Computed values

We ran r2SCAN on r2SCAN+rVV10 geometries on a surface Ru atom (bonded to 9 Ru, and to O of the adsorbate; 0.1 Å above the adsorbate-free surface's top heavy atom) beside intact adsorbed SiMe3(OEt) on bare Ru(0001) (coverage 0.99 per nm²) (remark: at best metastable, as a reacted form is lower) and found that its ground-state Bader charge of Ru is 0.09 e and its Bader charge of Ru with the core hole (hole charge included) is -0.18 e.